[PBE+D3] In2SeS (space group P-3m1), sheet, 1 layer: ΔH_f = -0.53 eV per atom